Simulation summary

Co4Rh [I4/m], biaxial ε∥ = -1%, (001) plane | PBEsol+DMFT | largest local d moment surviving at long times in the paramagnet 0.822 μB | maximum equal-time d-shell moment 1.661 μB | QP mass enhancement 2.295
RuAsTe [P21/c] | PBEsol+DMFT | largest local d moment surviving at long times in the paramagnet 0.025 μB | maximum equal-time d-shell moment 1.400 μB
NbInGa [Cmcm] | PBEsol+DMFT | largest local d moment surviving at long times in the paramagnet 0.110 μB | maximum equal-time d-shell moment 1.739 μB | QP mass enhancement 1.103
Rb2VF4 [I4/mmm], biaxial ε∥ = -0.5%, (001) plane | PBEsol+DMFT | largest local d moment surviving at long times in the paramagnet 2.982 μB | maximum equal-time d-shell moment 3.011 μB
TiGaSi [Cmcm], +1.2% biaxial strain in the (001) plane | PBEsol+DMFT | largest local d moment surviving at long times in the paramagnet 0.105 μB | maximum equal-time d-shell moment 1.636 μB | QP mass enhancement 1.128
Ni9InSb2 [P-3m1] | PBEsol+DMFT | largest local d moment surviving at long times in the paramagnet 0.086 μB | maximum equal-time d-shell moment 0.985 μB | QP mass enhancement 1.505
Y2Co2Ga [Immm] | PBEsol+DMFT | largest local d moment surviving at long times in the paramagnet 0.242 μB | maximum equal-time d-shell moment 1.454 μB | QP mass enhancement 1.348
L12 Pd3Sn, biaxial ε∥ = +0.75%, (111) plane | PBEsol+DMFT | largest local d moment surviving at long times in the paramagnet 0.000 μB | maximum equal-time d-shell moment 0.674 μB | QP mass enhancement 1.028
MoRu2Al [P4/mmm] | PBEsol+DMFT | largest local d moment surviving at long times in the paramagnet 0.143 μB | maximum equal-time d-shell moment 1.780 μB | QP mass enhancement 1.150
MnAuGa [P63/mmc] | PBEsol+DMFT | largest local d moment surviving at long times in the paramagnet 3.526 μB | maximum equal-time d-shell moment 3.667 μB
Mn2NiPt9 [P-3m1] | PBEsol+DMFT | largest local d moment surviving at long times in the paramagnet 3.895 μB | maximum equal-time d-shell moment 4.010 μB
1T-NbTe2 [P-3m1] | PBEsol+DMFT | largest local d moment surviving at long times in the paramagnet 0.227 μB | maximum equal-time d-shell moment 1.773 μB | QP mass enhancement 1.146
ZnV2N4 [Fd-3m] | PBEsol+DMFT | largest local d moment surviving at long times in the paramagnet 0.043 μB | maximum equal-time d-shell moment 1.544 μB
MnAu5 [P-62m] | PBEsol+DMFT | largest local d moment surviving at long times in the paramagnet 3.947 μB | maximum equal-time d-shell moment 4.023 μB
Ti3GaC [Pm-3m] | PBEsol+DMFT | largest local d moment surviving at long times in the paramagnet 0.133 μB | maximum equal-time d-shell moment 1.598 μB | QP mass enhancement 1.209
ZrV2 [I4/mmm] | PBEsol+DMFT | largest local d moment surviving at long times in the paramagnet 0.340 μB | maximum equal-time d-shell moment 1.950 μB | QP mass enhancement 1.304